First-principles data

r²SCAN on HSE06 geometries predicts that the complex formed by an Y substitutional on Hf and a W substitutional on Hf (Y(Hf)–W(Hf)) in monoclinic hafnium(IV) oxide (charge 0, spin 1/2, about C1 symmetry, nucleus: W with 7 O at 1.92 to 2.22 Å, part of the defect and with the most spin) (remark: transition-metal guests' couplings missed their lab check; the orbital term is left out, and may be large; the isotropic part lacks core polarization; in a test radical the isotropic part was over 25% off the all-electron value) has a dipolar hyperfine constant T(¹⁸³W) (A∥ = A_iso + 2T) of 33.6 MHz.